Computed values

Na3AlP2 (Ibam)
functional: r²SCAN
net magnetic moment μ: 0.00 Bohr magnetons per atom